Calculated properties

bilayer of a-HfO<sub>2</sub> on top of a-InGaZnO<sub>4</sub>, O vacancy (charge +2; 1.9 Å into the amorphous HfO2 from the interface; nearest its centre are O at 0.5 Å, Hf at 1.8 Å and Hf at 2.0 Å) in a stack by PBEsol on HSE06 geometries (remark: atoms' shifts narrowly missed their lab check; one small model of the interface; includes a wider rearrangement of the stack; atoms move off their sites; the defect has rebonded away from its first site) → defect-induced O 1s BE shift in the initial-state approximation (one atom, 0.5 Å from the defect center) 0.94 eV, defect-induced Hf 4f BE shift in the initial-state approximation (one atom, 1.8 Å from the defect center) 0.66 eV, defect-induced Hf 4f BE shift in the initial-state approximation (one atom, 2.0 Å from the defect center) 0.46 eV, defect-induced O 1s BE shift in the initial-state approximation (one atom, 2.0 Å from the defect center) 0.42 eV, defect-induced Hf 4f BE shift in the initial-state approximation (one atom, 2.5 Å from the defect center) 0.05 eV, defect-induced O 1s BE shift in the initial-state approximation (one atom, 2.7 Å from the defect center) 0.38 eV
monoclinic zirconium(IV) oxide (space group P2<sub>1</sub>/c), interstitial O next to a Ge dopant on a Zr site, charge +1, spin 1/2, about C1 symmetry, nucleus: O with 4 Zr at 2.14 to 2.28 Å, 2.79 Å from the atom with the most spin by DD-PBE0 on HSE06 geometries → isotropic ¹⁷O HFCC -4.30 MHz, electron–nuclear dipolar coupling constant T for ¹⁷O (A∥ = A<sub>iso</sub> + 2T) -3.01 MHz, ¹⁷O quadrupole coupling constant -0.76 MHz, Voronoi spin population of the atom 0.016 electrons
Pt2Al3 (space group P-3m1), free-standing 1.03 nm diameter [10-10] nanowire, 38 atoms per repeat, as Al22Pt16 by r2SCAN → mean bond-length relaxation (d<sub>relaxed</sub> − d<sub>ideal</sub>)/d<sub>ideal</sub> from the ideal cut -1.2 %, maximum transverse internuclear separation d<sub>max</sub> in the wire 9.6 angstrom
the reaction ScBr* → Sc* + Br* on Sc/Si-terminated ScSi(010) (axes c < a < b) by rev-vdW-DF2 (remark: this method puts whole depositions too far uphill) → energy change of the surface reaction, each species adsorbed on its own 0.48 eV
beta-gallium sesquioxide (space group C2/m), Li dopant on a Ga site next to a Fe dopant on a Ga site, charge +1, spin 3, on the Ga site with 4 O at a mean 1.84 Å and the Ga site with 6 O at a mean 2.00 Å, about C1 symmetry, nucleus: O with 2 Ga at 1.90 to 2.02 Å and 1 Li at 1.95 Å, 4.61 Å from the atom with the most spin by r²SCAN on HSE06 geometries → ¹⁷O quadrupole coupling constant -10.9 MHz, Voronoi spin population of the atom 0.756 electrons
O interstitial (O_i) near the interface, o-HfO<sub>2</sub>(100) on a-SiO<sub>2</sub>, distance to interface 1 = 1.2 Å, in a-SiO<sub>2</sub>, CN(O) = 2 at q = +2, CN(Hf) = 1 and CN(Si) = 1 at q = -2 by HISS (remark: one site in one model; not converged with the cell's size; the same calculation in HSE06 missed its lab check) → effective correlation energy U_eff at charge state -1 -0.33 eV
Be_Ta substitutional defect in amorphous Ir<sub>45</sub>Ta<sub>55</sub>, average over sites by r2SCAN (remark: not checked against measurements; a learned potential made the glass; only 2 sites gave a value; sites were chosen for an easy hop of the host's atom) → attractive interaction energy with a neighbouring Ta vacancy (negative if repulsive) -0.90 eV, ΔE‡ for the hop into a neighboring Ta vacancy 0.43 eV
amorphous Ga-Zn oxide (Ga:Zn = 1:2), O atom (bonded to 2 Ga and 1 Zn; 3.89 Å from the defect) at interstitial H (charge -1; as a hydroxyl; nearest metals Zn at 2.4 Å, Ga at 2.6 Å, Zn at 2.6 Å, Ga at 2.6 Å and Zn at 3.0 Å) by HSE06 on r²SCAN geometries (remark: such values missed their lab check; a learned potential made the glass; metals trap two of the electrons, and in HSE06 such forms are almost never as stable as charge +1) → NQCC C_Q for ¹⁷O 5.09 MHz
a-Al<sub>2</sub>O<sub>3</sub> (7.2 OH/nm²), band of the bend of OH bonded to Al (mixed with the antisymmetric Al-O stretch of OH bonded to three Al; the lower in wavenumber of 2 such; one mode per cell) at the reacting site before the step O-H* + HfCl4 → O-HfCl3* + HCl, cell area 1.1 nm² by rev-vdW-DF2 (remark: such values missed their lab check in r2SCAN+rVV10; one small patch, and a learned potential made the glass; other bonds also changed, which the equation doesn't show; less sure, as it couples to atoms that were held) → ω<sub>harm</sub> 653 cm-1
an antiparallel bilayer of CdCl2 on SnSe2 in AbC BaC stacking, sites lettered from the bottom, anions in capitals, strained to a common lattice by r²SCAN+rVV10 (remark: not checked against measurements) → relative energy ΔE (reference: AbC AcB stacking) 1.50 meV per unit cell, vertical separation between the closest atomic planes of neighboring layers 3.130 angstrom, electrostatic potential jump from the vacuum below to the vacuum above 71.7 mV, interlayer shear mode of rigid layers 14.7 cm-1, interlayer breathing mode of rigid layers 28.4 cm-1, bottom-to-top interlayer electron transfer Δn -1.90 ×10¹² cm⁻²
bare monoclinic HfO2(-111), F atom (bonded to Hf of the surface) of reacted SiMe3F (split into C3H9Si (on O) and F (on Hf)), coverage 0.76 per nm² by r²SCAN ΔSCF on r²SCAN+rVV10 geometries (remark: its lab check passed, but had no case like this; other products may be lower) → F 1s core-level binding energy (CLBE, from the surface's pre-adsorption vacuum level, aligned to one measured peak) 689.18 eV
zinc-blende SiGe, O interstitial next to a F interstitial, an ordered alloy, charge +1, Cs symmetry, atom: the defect's F, with 1 Si and 1 Ge as neighbours by r2SCAN → Si-F-Ge angle 123 degrees
amorphous In-Ga-Zn-O (In:Ga:Zn = 2:3:1), O atom (neighbours Ga at 1.81 Å (which has 4 O), Ga at 1.86 Å (4 O), In at 2.12 Å (6 O); 2.06 Å from the defect) at an O vacancy (charge +2; the missing O was bonded to 1 In and 2 Ga; nearest metals Ga at 2.3 Å, Ga at 2.4 Å, In at 2.6 Å, Zn at 2.8 Å and Ga at 3.1 Å) by r²SCAN with a full core hole (remark: such values missed their lab check; a learned potential made the glass; includes a lasting rearrangement of the glass) → O K-edge absorption onset shift relative to the same atom without the defect 0.35 eV, O K-edge XAS spectral centroid relative to that of the same atom in the absence of the defect -0.16 eV
NH<sub>3</sub>_ads + I_ads → NH<sub>2</sub>_ads + HI_ads on the NiSi(010) surface (axes b < a < c) terminated by both Ni and Si by optB88-vdW//rev-vdW-DF2 (remark: the same calculation in rev-vdW-DF2 missed its lab check) → activation energy relative to the separately adsorbed reactants 1.50 eV
trigonal tantalum heminitride (space group P-31m), Ir dopant on a Ta site by optB86b-vdW on r²SCAN geometries (remark: not checked against measurements) → Ir impurity formation energy, referenced to bulk Ir and bulk Ta 2.62 eV
the gas-phase dissociative ionization e⁻ + NbCl4(OSiMe3) → NbCl4⁺ + OSiMe3 + 2 e⁻ by ωB97M-V//ωB97X-D3(BJ) (remark: not checked against measurements) → thermochemical onset at 0 K 11.89 eV
germanium (100)-(2×1) surface, dimer dangling bonds each saturated by one H, reaction Ge-H* + TiCl4 → Ge-Cl* + TiHCl3 (ligand's swap with surface hydrogen), 1.28 nm² surface cell by transition-state theory on rev-vdW-DF2//r²SCAN+rVV10 (remark: not checked against measurements; the products lie above the transition state) → log10(rate/s⁻¹) per free site from the gas at 1 Torr, 100 °C -8.3, log10(rate/s⁻¹) per free site from the gas at 1 Torr, 200 °C -6.3, log10(rate/s⁻¹) per free site from the gas at 1 Torr, 300 °C -5.0, log10(rate/s⁻¹) per free site from the gas at 1 Torr, 400 °C -4.0, log10 of the rate constant in s⁻¹ from the adsorbed state at 100 °C -1.2, log10 of the rate constant in s⁻¹ from the adsorbed state at 200 °C 1.6
amorphous oxide of Ga and Zn in the atomic ratio 2:1, O atom (bonded to 3 Ga; 2.54 Å from the defect) at an O vacancy holding one H (charge +1; as H on metal; the missing O was bonded to 2 Ga and 1 Zn; nearest metals Ga at 1.9 Å, Zn at 2.0 Å, Ga at 2.5 Å, Ga at 2.5 Å and Zn at 3.5 Å) by r2SCAN (remark: such values missed their lab check; a learned potential made the glass; includes a lasting rearrangement of the glass) → NQCC C_Q for ¹⁷O 5.68 MHz, asymmetry parameter of the nuclear quadrupole interaction 0.09
second transition state in the aqueous cleavage of the Ge-Si bond of Ge(SiH3)3-SiH3 (a cluster model of SiGe) by F⁻ with NH4⁺, 3 further explicit waters, etchant at 1 mol/L, its parts already together, direct path with no adduct; at this point: H transfer by B3LYP-D4/C-PCM → Ge–Si distance to the leaving group 4.433 angstrom, magnitude of the imaginary frequency ν‡ 1196 cm-1
SiH2Cl2 adsorbed on Si-terminated PtSi(011) (axes b < a < c) precovered with 3.8 CH2CHCH2 per nm², surface cell area 1.58 nm² by optB88-vdW//rev-vdW-DF2 (remark: the same calculation in rev-vdW-DF2 missed its lab check on clean surfaces) → adsorption energy (negative values indicate binding) -0.57 eV, adsorption energy relative to that on the clean surface (positive = destabilized) -0.11 eV
amorphous In-Ga-Zn-O (In:Ga:Zn = 3:2:1), O atom (bonded to 4 In; 3.00 Å from the defect) at interstitial H (charge +1; as a hydroxyl; nearest metals In at 2.6 Å, In at 2.6 Å, Ga at 2.6 Å, Ga at 2.7 Å and In at 3.0 Å) by LAK on r²SCAN geometries (remark: such values missed their lab check; a learned potential made the glass) → NQCC C_Q for ¹⁷O 0.98 MHz
amorphous oxide of In and Ga in the atomic ratio 2:1, In atom (bonded to 6 O; 3.86 Å from the defect) at an O vacancy holding one H (charge -1; as H on metal; the missing O was bonded to 2 In and 2 Ga; nearest metals In at 1.9 Å, Ga at 1.9 Å, Ga at 2.1 Å, In at 2.6 Å and Ga at 3.5 Å) by LAK on r²SCAN geometries (remark: such values missed their lab check, which had only other elements; a learned potential made the glass; metals trap two of the electrons, and in HSE06 such forms are almost never as stable as charge +1) → ¹¹⁵In quadrupolar coupling constant C_Q 166 MHz
atomic O adsorbed on Rh(111) precovered with 6.0 P per nm², 1.01 nm² cell by rev-vdW-DF2 → nearest surface P distance from adsorbate O 1.48 angstrom
gaseous BBr2I, name: dibromoiodoborane by binary-encounter-Bethe (BEB) theory on G0W0 levels//ωB97X-D3(BJ) (remark: not checked against measurements) → electron collisional ionisation rate coefficient in a Maxwellian plasma with kT_e = 2 eV 5.6e-16 m³/s, electron collisional ionisation rate coefficient in a Maxwellian plasma with kT_e = 3 eV 4.5e-15 m³/s, electron collisional ionisation rate coefficient in a Maxwellian plasma with kT_e = 5 eV 2.8e-14 m³/s, electron collisional ionisation rate coefficient in a Maxwellian plasma with kT_e = 10 eV 1.3e-13 m³/s
2H-aluminium nitride, Fe dopant on an Al site, charge +1, spin 2, about C3v symmetry, nucleus: Al with 4 N at 1.87 to 1.90 Å, 3.14 Å from the atom with the most spin, mean of 6 alike by PBEsol on HSE06 geometries → Voronoi spin population of the atom 0.017 electrons
cubic Mg<sub>3</sub>CdTe<sub>4</sub> (space group P-43m), Cl dopant on a Te site, alloy with an ordered atomic arrangement by HSE06 (remark: this method missed its lab check) → max. stable charge state q 1 e, lowest value of q among the stable charge states -1 e
cubic carbon (space group Fd-3m), H interstitial next to a lattice vacancy, overall spin moment 2 μB when the defect charge is -1, 1 μB when it is -2 by HSE06 (remark: such values missed their lab check) → Franck–Condon shift d<sub>FC</sub> in charge state -1, from the geometry of charge state -2 0.15 eV, HR factor, q = -1, starting at the q = -2 geometry 1.8, effective vibrational energy ħΩ of the charge -1 state along the -1/-2 configuration coordinate 87 meV, Franck–Condon shift d<sub>FC</sub> in charge state -2, from the geometry of charge state -1 0.14 eV, HR factor, q = -2, starting at the q = -1 geometry 1.7, effective vibrational energy ħΩ of the charge -2 state along the -1/-2 configuration coordinate 82 meV
surface step Si(CH<sub>3</sub>)<sub>2</sub>(CHCH<sub>2</sub>)* → Si(CH<sub>3</sub>)<sub>2</sub>* + CH<sub>2</sub>CH* on aluminum/copper-terminated η2-CuAl(001), cell axes b < c < a by harmonic transition-state theory on RPBE//rev-vdW-DF2 → log10 of the forward rate constant in s⁻¹ at 200 °C -1.1, log10 of the forward rate constant in s⁻¹ at 300 °C 1.7, log10 of the forward rate constant in s⁻¹ at 400 °C 3.7, lg(k<sub>rev</sub>/s⁻¹) at 300 °C, site-normalised, unit coverages 7.1
HfZrO4 (space group Pc), Ag on Hf's site, polar orthorhombic phase, Hf and Zr in alternate (001) planes, charge -2, spin 1/2, about C1 symmetry, nucleus: Ag with 5 O at 2.10 to 2.43 Å, part of the defect and with the most spin by HSE06 → Voronoi spin population of the atom 0.532 electrons, N<sub>s</sub>↑ − N<sub>s</sub>↓ in the atom's PAW sphere -0.005 electrons, p-projected spin magnetization within the atom's PAW sphere -0.003 electrons, atomic d spin population ρ<sub>d</sub> (PAW sphere) 0.549 electrons
NbC (space group Fm-3m), interstitial F, most stable site, F takes a site of C and pushes that atom out, F next to 6 Nb and 4 C, host C displaced off the lattice sites by r2SCAN (remark: rough, from a coarse k-mesh) → V<sub>rel</sub> 11.8 Å3
surface dissociation step CH<sub>3</sub>CH(CH<sub>3</sub>)N* + * → CH<sub>3</sub>CH(CH<sub>2</sub>)N* + H* on Co/Si-terminated CoSi<sub>2</sub>(110) by harmonic transition-state theory on optB88-vdW//rev-vdW-DF2 (remark: the same calculation in rev-vdW-DF2 missed its lab check on barriers) → log10 of the forward rate constant in s⁻¹ at 200 °C 0.3, log10 of the forward rate constant in s⁻¹ at 300 °C 2.4, log10 of the forward rate constant in s⁻¹ at 400 °C 3.9, lg(k<sub>rev</sub>/s⁻¹) at 300 °C, site-normalised, unit coverages 7.0
F-containing As vacancy near the interface of Al<sub>2</sub>O<sub>3</sub> on an As-terminated In<sub>0.5</sub>Ga<sub>0.5</sub>As(001) surface, in the In<sub>0.5</sub>Ga<sub>0.5</sub>As, 1.1 Å away from interface 1 with Al<sub>2</sub>O<sub>3</sub>, top (001) face, arsenic termination by HSE06 (remark: one site in one model) → net spin magnetic moment in charge state +1 1 Bohr magnetons, shortest interatomic distance from the F atom to a bonded neighbour, Al, charge state +1 1.673 angstrom, IAO charge of the F atom, charge state +1 -0.58 e, largest local magnetic moment by Hirshfeld analysis, on Ga, charge state +1 0.41 Bohr magnetons